First-principles data

Within PBEsol, Te substituting for P (next to 3 Nb and 3 Ta) in TaNbMoP3 in P3m1 (1 in 12) is found to have a N(E) within ~0.4 eV of E_F of 0.381 states/eV per atom.
The (010) surface of MgBeSe2 in Cm (9.6 Å film) was studied in r2SCAN+D3(BJ)-ATM, where its surface formation energy equals 0.56 J/m².
Within r²SCAN, the (10-10) surface of Ca3Mg3In2Ga in P-62m (20.6 Å film) is found to have a surface formation energy of 0.90 J/m².
P substituting for S (site 2 of 2) in Cd5OS4 in I-4m2 (1 in 12) was studied in r2SCAN+D3(BJ) (remark: doubtful: it includes the strain energy of another functional's geometry), where its substitution energy equals 2.73 eV.
Ni1 Pd2 in I4/mmm was studied in LDA, where its N(E) within ~0.2 eV of E_F equals 1.668 states/eV per atom, its ⟨v_F⟩ equals 2.737 10⁵ m/s, its spin polarization P close to the Fermi level equals -62.45 % and its largest on-site spin moment equals 0.822 μB.
PdAu4Al in Amm2 was studied in r²SCAN, where its N(E) within ~0.4 eV of E_F equals 0.318 states/eV per atom.
Mg1 Pt1 Rh1 Ti1 in P-42m was studied in AM05, where its calculated electronic band gap equals 0.00 eV.
A Sc atom occupying a Ta lattice site in Ta2GaC MAX phase in P63/mmc (1 in every 16 substituted) was studied in HSE06, where its N(E) within ~0.4 eV of E_F equals 0.277 states/eV per atom.
Within HSEsol, a Pb atom occupying a Ga lattice site in Cr4 Ga1 W1 in F-43m (1 in every 4 substituted) is found to have a N(E) within ~0.4 eV of E_F of 0.436 states/eV per atom.
Within HSE06, Cd3 Hg2 S2 Te3 (11-20) in R3m (8.8 Å thick layer) is found to have a calculated electronic band gap of 1.82 eV.
Within r2SCAN+D3(BJ)-ATM+SOC, the (101) surface of HfV2Ga4 in I4/mmm (4.0 Å film) (remark: doubtful: it includes the strain energy of another functional's geometry) is found to have a surface formation energy of 1.76 J/m².
Within WC, the (100) surface of HfO2 in P42/nmc (3.6 Å film) is found to have an EA of 2.25 eV. As measured, HfO2 (phase not stated) has an electron affinity of 2.5 eV.